Computed values

| Formula | Symmetry | Case | Functional | net spin within the atom's Voronoi cell [electrons] |
|---|---|---|---|---|
| diamond cubic Si | Fd-3m | B on Si's site next to interstitial Cr, charge 0, spin 5/2, about C3v symmetry, nucleus: Si with 1 B at 2.07 Å and 3 Si at 2.39 Å, 4.31 Å from the atom with the most spin | DD-PBE0 on HSE06 geometries | 0.013 |